Q: What does r2SCAN+rVV10 give for a neutral Se vacancy (V_Se) in a sheet of PdSeO₃ (40-atom cell, chemical potentials of the pure elements)?
A: The formation enthalpy is 3.31 eV.

Task: estimate the DFT-LDA result for a (110) film of MoP (about 8 Å thick).
Answer: electron work function 4.73 eV

Q: What does MS0 give for S incorporated on the Se sublattice (S_Se) (site 2 of 2) in ordered PbSe₀.₅Te₀.₅ (space group P2/m, #10) (1 out of 6) (remark: doubtful: it includes the strain energy of another functional's geometry)?
A: The ΔE_sub is 0.10 eV.

Q: What does HSE06 hybrid DFT give for the (110) surface of BaZn2 (space group Imma) (10.5 Å film)?
A: The calculated band-gap energy is 0.00 eV.